Simulation summary

Crystal; System; Functional; Remark; Initial-state Ti 2p binding-energy shift caused by the defect (one atom 2.8 Å from the defect's centre) [eV]; Initial-state Ti 2p binding-energy shift caused by the defect (one atom 2.9 Å from the defect's centre) [eV]; Initial-state Ti 2p binding-energy shift caused by the defect (mean over 2 atoms 3.0 Å from the defect's centre) [eV]; Initial-state Ti 2p binding-energy shift caused by the defect (one atom 3.1 Å from the defect's centre) [eV]; Initial-state Ti 2p binding-energy shift caused by the defect (one atom 3.2 Å from the defect's centre, the lower in value of 2 sorts there) [eV]; Initial-state Ti 2p binding-energy shift caused by the defect (one atom 3.2 Å from the defect's centre, the higher in value of 2 sorts there) [eV]
TiN(001)/monoclinic HfO2(010)/TiN(001) capacitor with excess oxygen (7.5 atoms/nm²); "Al on N's site (in the electrode's outer plane; nearest its centre are Al at 0.0 Å, O at 1.8 Å and N at 2.0 Å) in a stack"; PBEsol on r²SCAN geometries; "atoms' shifts narrowly missed their lab check; one small model of the interface; includes a wider rearrangement of the stack; atoms move off their sites"; 0.03; -0.43; -0.11; -0.81; -0.62; -0.18